DFT results

Crystal, Symmetry, Functional, Result
rubidium dititanate, "C2/m, no. 12", r²SCAN, highest zone-centre vibrational wavenumber excluding the longitudinal-optical (LO) shift 896 cm⁻¹; Raman shift of the strongest line from 120 to 400 cm⁻¹ 276 cm⁻¹; Raman efficiency of the most intense line between 120 and 400 cm⁻¹ 168.1 10⁻⁹ per cm and steradian; combined scattering efficiency of all Raman peaks from 120 to 400 cm⁻¹ (longitudinal optical phonons omitted) 410.6 10⁻⁹ per cm and steradian; area of the most intense Raman band in the 120–400 cm⁻¹ range as a percentage of the full-spectrum area 19 %
VTe4I, "P-1, no. 2", r²SCAN+D4, ρ 5.96 g/cm³; decomposition energy ΔEd (compound minus competing phases) 104 meV atom⁻¹
hexagonal GaInO3, -, "r²SCAN+rVV10 with independent particles and HSE06's gap, at long wavelengths", independent-particle birefringence Δn in the long-wavelength limit 0.024; long-wavelength refractive index (IPA) 1.94
Zr2CSe MAX phase, "P63/mmc, no. 194", r²SCAN, formation energy -1.4 eV/atom